Mo (Im-3m), Mn_Mo-O_i pair, 108-site supercell by r2SCAN (remark: not checked against measurements; the functionals find different magnetic states; this functional magnetizes the host in some of these cells, perhaps spuriously) → binding energy of the lowest-energy configuration found (positive = attractive) 0.867 eV